## non-crystalline SiO2 with 4.1 surface OH groups per square nanometer, reaction [C2H3O2]* + MoOF4 → F* + [C2H3O2]MoOF3 at a full inhibitor layer of acetic acid (bound by AcOH + OH* → C2H3O2* + H2O; 3.4 per nm²), less one molecule per cell,, 1.45 nm² cell
ωB97M-V//r²SCAN+rVV10 results
remark: not checked against measurements; from a constrained structure, not a true saddle; one patch of a glass that a learned potential made; the slab has a lower form
transition-state energy (relative to the separated reactants): -0.46 eV
activation barrier (from the adsorbed state): 0.61 eV

## clean (110) facet of W, reaction Ru(tmm)(CO)3 → C7H5O3Ru* + H* (by C-H scission; Ru(tmm)(CO)3 = tricarbonyl(trimethylenemethane)ruthenium) at a full inhibitor layer of 3-hexyne (bound by hexyne → C6H9* + ½ H2; 3.4 per nm²), less one molecule per cell,, 1.48 nm² cell
r²SCAN+rVV10 results
remark: not checked against measurements
transition-state energy (relative to the separated reactants): -0.23 eV
activation barrier (from the adsorbed state): 0.84 eV
shift of the transition-state energy by the inhibitor (inhibited less uninhibited surface, each at its best site): 5.55 eV
reaction energy (from the separated reactants to the adsorbed products): -1.11 eV